| crystal | system | functional | remark | result |
|---|---|---|---|---|
| phosphorus at the coincidence-lattice interface of iridium (111) with the titanium-terminated (111) face of TiN | A = 1.02 nm² per solute, coincidence lattice of 16:13 surface meshes, azimuthal rotation 13.9°, TiN strained by 0.8% and 0.8% | r²SCAN | not checked against measurements; an idealized interface, with no sites tried inside the TiN; the conductor would break within itself first | free-surface segregation energy from a substitutional site in bulk Ir (negative if bound) (solute on the TiN fracture surface) -3.46 eV |
| Ta impurity at the Sigma 11 (113) symmetric tilt boundary about [1-10] in fcc Ir | areal solute density 1/0.86 nm⁻² | r²SCAN | not checked against measurements | free-surface segregation energy from a substitutional site in bulk Ir (negative if bound) (solute at its most stable site on either fracture surface) -0.03 eV |